Calculated properties

Ta4N3 [I4/mmm], interstitial Rh, vacancy-ordered rock-salt structure
functional: RPBE on r2SCAN geometries
remark: not checked against measurements
Rh defect formation energy (reference: elemental bulk Rh): 4.41 eV

added Ca atom in a-Si:H (H content 10 at.%), in the 0 charge state, mean over the most stable site of each cell
functional: DFT (r2SCAN)
remark: not checked against measurements; a learned potential made the glass; the glass settled further in some cells
solution energy with respect to elemental bulk Ca: -1.64 eV
solution energy relative to an isolated Ca atom: -3.75 eV

cubic gold (Au) [Fm-3m, No. 225], Fe(Au) center
functional: PBEsol on r2SCAN geometries
remark: not checked against measurements
Fe defect formation energy (reference: elemental bulk Fe): 0.57 eV

hexagonal tantalum(III) nitride (TaN) [P-62m, No. 189], La(Ta) center, lowest-energy inequivalent site, rich limits bounded by the elemental phases or spontaneous vacancy formation, competing compounds not considered
functional: optB86b-vdW on r2SCAN geometries
remark: not checked against measurements; may not be converged with the cell's size
heat of solution of bulk lanthanum at the Ta-rich limit: 1.68 eV
heat of solution of bulk lanthanum at the N-rich limit: -1.00 eV

hexagonal tantalum diboride (TaB2) [P6/mmm, No. 191], Cd(i) center
functional: RPBE on r2SCAN geometries
remark: not checked against measurements; it pushes an atom of B off its site
Cd defect formation energy (reference: elemental bulk Cd): 11.09 eV

cubic trimolybdenum silicide (Mo3Si) [Pm-3n, No. 223], Bi(Si) center
functional: PBEsol on r2SCAN geometries
remark: not checked against measurements
dissolution energy of Bi with elemental bulk Bi and Si as reference states: 3.75 eV

excess Sn atom dissolved in porous OSG (SiCOH) at two methyl groups per three Si, total charge +1, E_F halfway between the band edges, sample mean over cells with the metal at each cell's lowest-energy site
functional: r2SCAN+rVV10 on r2SCAN geometries
remark: not checked against measurements; the glass is a bond-switching model
solution energy with respect to elemental bulk Sn: 2.37 eV
solution energy relative to an isolated Sn atom: -1.02 eV

TiTaN2 [I41/amd], Ge on N's site, an ordered alloy
functional: RPBE on r2SCAN geometries
remark: not checked against measurements
E_sol(Ge) vs. bulk Ge and N2: 5.76 eV

cubic trinickel silicide (Ni3Si) [Pm-3m, No. 221], Mg(i) center
functional: RPBE on r2SCAN geometries
remark: not checked against measurements; it pushes an atom of Ni off its site
Mg defect formation energy (reference: elemental bulk Mg): 3.51 eV

amorphous SnO2, one Ne atom, at one cell's lowest site, centred 1.49 Å from the nearest atom of the undisturbed glass, closest contact Ne to O 2.38 Å
functional: PBE0-D3(BJ) on r2SCAN+rVV10 geometries
remark: not checked against measurements; a learned potential made the glass; bonds of the glass change
solution energy (relative to the free gas, negative if bound): 0.60 eV

orthorhombic titanium disilicide (TiSi2) [Fddd, No. 70], Cd(Si) center, rich limits from the elemental reference phases or the onset of spontaneous vacancy formation, neglecting secondary compound phases
functional: PBEsol on r2SCAN geometries
remark: not checked against measurements
heat of solution of bulk cadmium at the Ti-rich limit: 1.43 eV
heat of solution of bulk cadmium at the Si-rich limit: 2.43 eV

tetragonal Al3Ru2 [I4/mmm, No. 139], Mg(Ru) center, rich limits from the elemental reference phases or the onset of spontaneous vacancy formation, neglecting secondary compound phases
functional: DFT (r2SCAN)
remark: not checked against measurements
heat of solution of bulk magnesium at the Ru-rich limit: 2.06 eV
heat of solution of bulk magnesium at the Al-rich limit: 0.14 eV

orthorhombic molybdenum hemicarbide (Mo2C) [Pbcn, No. 60], Y(Mo) center, rich limits from the elemental reference phases or the onset of spontaneous vacancy formation, neglecting secondary compound phases
functional: optB86b-vdW on r2SCAN geometries
remark: not checked against measurements
heat of solution of bulk yttrium at the Mo-rich limit: 0.55 eV
heat of solution of bulk yttrium at the C-rich limit: 0.27 eV

strontium interstitial in amorphous AlN, in the 0 charge state, mean over the most stable site of each cell
functional: HSE06 on r2SCAN geometries
remark: not checked against measurements; a learned potential made the glass; the glass settled further in some cells
solution energy relative to an isolated Sr atom: -0.38 eV

cubic elemental tantalum (Ta) [Im-3m, No. 229], Bi(Ta) center
functional: RPBE on r2SCAN geometries
remark: not checked against measurements
Bi defect formation energy (reference: elemental bulk Bi): 0.90 eV

cubic zirconium(III) nitride (ZrN) [Fm-3m, No. 225], Pd(N) center
functional: DFT (r2SCAN)
remark: not checked against measurements
E_sol(Pd) vs. bulk Pd and N2: 6.10 eV

amorphous Hf2Si2O5N2, one He atom, at one cell's lowest site, centred 2.69 Å from the nearest atom of the undisturbed glass, closest contact He to O 2.70 Å
functional: PBE0-D3(BJ) on r2SCAN+rVV10 geometries
remark: not checked against measurements; a learned potential made the glass
solution energy (relative to the free gas, negative if bound): -0.02 eV

an extra Fe atom in amorphous HfO2, charge +3, Fermi level at mid-gap, mean over cells' lowest sites
functional: r2SCAN+rVV10 on r2SCAN geometries
remark: not checked against measurements; a learned potential made the glass; the glass settled further in some cells
solution energy with respect to elemental bulk Fe: 0.91 eV
solution energy relative to an isolated Fe atom: -3.98 eV

TiSi2O6 glass, one triplet O2 molecule, lowest-energy interstitial site of one cell, centre 3.11 Å from the nearest pristine host atom, shortest nonbonded contact O···O 3.11 Å
functional: rev-vdW-DF2 on r2SCAN+rVV10 geometries
remark: not checked against measurements; a learned potential made the glass; the search can miss sites where the gas takes an electron or reacts
solution energy (relative to the free gas, negative if bound): -0.27 eV

orthorhombic molybdenum mononitride (MoN) [Pnma, No. 62], C(i) center, lowest-energy site, C referenced to CH4 with H2 as by-product
functional: PBEsol on rescaled r2SCAN geometries
remark: not checked against measurements; the defect's cell may have distorted, which slightly raises its energy
energy of solution ΔE_sol (ZPE not included): 4.81 eV
zero-point-corrected dissolution energy (zero-point term from r²SCAN): 4.27 eV

hexagonal niobium disilicide (NbSi2) [P6222, No. 180], Mg(i) center
functional: PBEsol on r2SCAN geometries
remark: not checked against measurements; it pushes an atom of Si off its site
Mg defect formation energy (reference: elemental bulk Mg): 4.64 eV

orthorhombic iridium monosilicide (IrSi) [Pnma, No. 62], Zr(Ir) center, rich limits from the elemental reference phases or the onset of spontaneous vacancy formation, neglecting secondary compound phases
functional: DFT (r2SCAN)
remark: not checked against measurements; may not be converged with the cell's size
heat of solution of bulk zirconium at the Ir-rich limit: 0.54 eV
heat of solution of bulk zirconium at the Si-rich limit: -0.93 eV

Ni2Si [Pnma], Sb on Si's site, rich limits set by the pure elements or spontaneous vacancies, ignoring other compounds
functional: optB86b-vdW on r2SCAN geometries
remark: not checked against measurements
heat of solution of bulk antimony at the Ni-rich limit: 0.44 eV
heat of solution of bulk antimony at the Si-rich limit: 2.05 eV

an extra W atom in amorphous HfAl2O5, charge +1, Fermi level at mid-gap, mean over cells' lowest sites
functional: DD-PBE0 on r2SCAN geometries
remark: not checked against measurements; a learned potential made the glass; the glass settled further in some cells
solution energy relative to an isolated W atom: -3.45 eV

Ga2O3 glass, one Kr atom, lowest-energy solute site in one amorphous cell, centred 2.22 Å from the nearest atom of the solute-free host, minimum solute–host separation r(Kr–O) = 2.75 Å
functional: r2SCAN on r2SCAN+rVV10 geometries
remark: not checked against measurements; a learned potential made the glass
solution energy (relative to the free gas, negative if bound): 1.90 eV

non-crystalline SiO2 of normal mass density from a bond-switching simulation, one NO molecule, lowest-energy interstitial site of one cell, centre 3.2 Å from the nearest pristine host atom, shortest nonbonded contact O···O 3.16 Å
functional: r2SCAN on r2SCAN+rVV10 geometries
remark: not checked against measurements; the glass is a bond-switching model; the search can miss sites where the gas takes an electron or reacts
solution energy (relative to the free gas, negative if bound): -0.12 eV

V2N [P-31m], Bi on N's site, the lowest of the inequivalent sites
functional: optB86b-vdW on r2SCAN geometries
remark: not checked against measurements
E_sol(Bi) vs. bulk Bi and N2: 10.75 eV

cubic titanium(IV) carbide (TiC) [Fm-3m, No. 225], Nb(Ti) center
functional: DFT (r2SCAN)
remark: not checked against measurements
dissolution energy of Nb with elemental bulk Nb and Ti as reference states: 0.28 eV

Pd2Si [P-62m], Cd on Si's site, the lowest of the inequivalent sites
functional: RPBE on r2SCAN geometries
remark: not checked against measurements
dissolution energy of Cd with elemental bulk Cd and Si as reference states: 1.03 eV

cubic platinum (Pt) [Fm-3m, No. 225], bound vacancy–sulfur pair, relative to the vacancy-free host, S adjacent to 8 Pt, H2S as S source and H2 as by-product
functional: PBEsol on rescaled r2SCAN geometries
remark: not checked against measurements; run without spin, though r2SCAN would give the crystal moments
energy of solution ΔE_sol (ZPE not included): 1.23 eV
zero-point-corrected dissolution energy (zero-point term from r²SCAN): 1.14 eV

tetragonal tungsten silicide (WSi2) [I4/mmm, No. 139], K(Si) center
functional: RPBE on r2SCAN geometries
remark: not checked against measurements; may not be converged with the cell's size
dissolution energy of K with elemental bulk K and Si as reference states: 7.11 eV

cubic hafnium(IV) carbide (HfC) [Fm-3m, No. 225], Ge(C) center
functional: optB86b-vdW on r2SCAN geometries
remark: not checked against measurements
dissolution energy of Ge with bulk Ge and diamond as reference states: 3.34 eV